solid Cr(C13H14)(CO)3 (C13H14 has SMILES C=CCC1=C(C)Cc2ccccc21), molecular crystal, space group P21/c, Z = 4 in the primitive cell by PBE0-D4//rev-vdW-DF2 (remark: the same calculation in rev-vdW-DF2 missed its lab check on differences between like compounds) -> electronic sublimation energy (no vibrational corrections) 118.4 kJ mol⁻¹, approximate solid-to-gas enthalpy change at 298 K (static energy change − 2RT) 113.4 kJ mol⁻¹, D4 dispersion contribution to the static sublimation energy 112.2 kJ mol⁻¹
solid V(C16H22Si2) (C16H22Si2 has SMILES C[Si](C)(c1ccccc1)[Si](C)(C)c1ccccc1), molecular crystal, space group Pnma, Z = 4 by r2SCAN+rVV10//rev-vdW-DF2 (remark: the same calculation in rev-vdW-DF2 missed its lab check on differences between like compounds) -> electronic sublimation energy (no vibrational corrections) 130.6 kJ mol⁻¹, approximate solid-to-gas enthalpy change at 298 K (static energy change − 2RT) 125.6 kJ mol⁻¹
sublimation 1/2 Ga2(CH2SiMe3)4(OSiMe3)2(s) → GaC11H31OSi3(g) (CH2SiMe3 has SMILES C[Si](C)(C)[CH2-]), hypothetical molecular crystal isostructural with its indium counterpart, space group P1̄, 2 formula units per primitive cell by r2SCAN-D4//rev-vdW-DF2 (remark: the same calculation in rev-vdW-DF2 missed its lab check on differences between like compounds) -> electronic sublimation energy (no vibrational corrections) 155.6 kJ mol⁻¹, approximate solid-to-gas enthalpy change at 298 K (static energy change − 2RT) 150.7 kJ mol⁻¹
sublimation 1/3 Ag3(C10H10F7N2)3(s) → AgC10F7H10N2(g) (C10H10F7N2 has SMILES CC(C)(C)c1cc(C(F)(F)C(F)(F)C(F)(F)F)n[n-]1), molecular solid, space group P21/c, 4 f.u. per primitive cell, ordered approximation to the disordered crystal by r2SCAN+rVV10//rev-vdW-DF2 (remark: the same calculation in rev-vdW-DF2 missed its lab check on differences between like compounds) -> electronic sublimation energy (no vibrational corrections) 303.2 kJ mol⁻¹, approximate solid-to-gas enthalpy change at 298 K (static energy change − 2RT) 298.2 kJ mol⁻¹
solid C4ClF10Sb (SMILES FC(F)(F)[C](F)(F)[Sb]([Cl])[C](F)(F)C(F)(F)F), molecular crystal, space group P21/c, Z = 4 in the primitive cell by r2SCAN-D4//rev-vdW-DF2 (remark: the same calculation in rev-vdW-DF2 missed its lab check on differences between like compounds; the crystal's bond lengths may be wrong, to judge by measurements) -> electronic sublimation energy (no vibrational corrections) 73.1 kJ mol⁻¹, ΔH_sub(298 K) 68.5 kJ mol⁻¹, D4 dispersion contribution to the static sublimation energy 40.4 kJ mol⁻¹
sublimation of solid Cu₄(O₂CCF₃)₄ to gaseous Cu₄(O₂CCF₃)₄, molecular solid, space group P21/c, 4 f.u. per primitive cell, ordered approximation to the disordered crystal by PBE0-D4//rev-vdW-DF2 (remark: the same calculation in rev-vdW-DF2 missed its lab check on differences between like compounds) -> electronic sublimation energy (no vibrational corrections) 145.0 kJ mol⁻¹, approximate solid-to-gas enthalpy change at 298 K (static energy change − 2RT) 140.0 kJ mol⁻¹, D4 dispersion contribution to the static sublimation energy 150.2 kJ mol⁻¹
solid La(C13H28N3)3 (C13H28N3 has SMILES CC(C)N=C([N-]C(C)C)N(C(C)C)C(C)C), hypothetical molecular crystal isostructural with its cerium counterpart, space group P21/c, 4 formula units per primitive cell by r2SCAN-D4//rev-vdW-DF2 (remark: the same calculation in rev-vdW-DF2 missed its lab check on differences between like compounds) -> electronic sublimation energy (no vibrational corrections) 156.1 kJ mol⁻¹, approximate solid-to-gas enthalpy change at 298 K (static energy change − 2RT) 151.1 kJ mol⁻¹, D4 dispersion contribution to the static sublimation energy 124.1 kJ mol⁻¹
solid Sc(C12H19N2)3 (C12H19N2 has SMILES CC(C)N=C(C#CC1CC1)[N-]C(C)C), hypothetical molecular crystal built by substitution in the Ho analogue's structure, P1̄, 2 f.u. in the primitive cell, crystallographic disorder replaced by an ordered arrangement by rev-vdW-DF2 (remark: this method missed its lab check on differences between like compounds; this functional's sublimation energies depend on the pseudopotentials) -> electronic sublimation energy (no vibrational corrections) 197.5 kJ mol⁻¹, approximate solid-to-gas enthalpy change at 298 K (static energy change − 2RT) 192.6 kJ mol⁻¹, energy cost of breaking up the lattice into free molecules without geometry relaxation 222.8 kJ mol⁻¹, energy change on relaxing an isolated molecule from its crystal geometry -25.3 kJ mol⁻¹